DFT results

| formula | method | remark | thermodynamic threshold energy at 0 K [eV] |
|---|---|---|---|
| the gas-phase dissociative ionization e⁻ + Si(NMe2)3(NEtMe) → Si(NMe2)2(NEtMe)⁺ + NMe2 + 2 e⁻ | r²SCAN-D4//ωB97X-D3(BJ) | not checked against measurements | 8.79 |
| gas-phase ion-pair formation e⁻ + ZnMe(NMe2) → Zn(NMe2)⁺ + CH3⁻ + e⁻ | PBE0-D3(BJ)//ωB97X-D3(BJ) | not checked against measurements | 10.35 |